Computed values

formula  space group  system  functional  remark  net magnetic moment [μB/atom]
ScInMnMoO6  R3  -  rSCAN  -  0.70
La3FeC3  Cmcm  (110) surface, 13.4 Å film  HSE03  -  0.21
Al3GeMnSiY3  P-6  -  MS2  -  0.24
Nb2V2CN3  P3m1  (11-20) surface, 7.2 Å film  r²SCAN+D3(BJ)  doubtful  0.28